First-principles data

Cu<sub>4</sub>Cd<sub>2</sub>HfSnS<sub>8</sub> [Amm2, orthorhombic]
functional: DFT-HSE06
mean nearest-neighbour (NN) distance of hafnium for a coordination number of 4: 2.396 Å

Hf<sub>2</sub>Ti<sub>3</sub>MoSi<sub>4</sub> [Pm, monoclinic]
functional: DFT-r2SCAN
mean nearest-neighbour (NN) distance of hafnium for a coordination number of 4: 2.673 Å
mean nearest-neighbour (NN) distance of titanium for a coordination number of 4: 2.606 Å